formula	method	Ni height above the topmost atoms of the clean surface [Å]	off-centre displacement of the nickel atom [Å]	distance d(Ni–Ni) to the nearest Ni [Å]	nearest-neighbor Ni–Al distance [Å]	net charge on nickel (Bader partitioning) [e]	maximal displacement magnitude among host atoms [Å]
Ni_Al in NiAl(100) (Al-terminated, top-plane site)	rev-vdW-DF2	-0.10	0.10	2.51	2.66	-0.50	0.22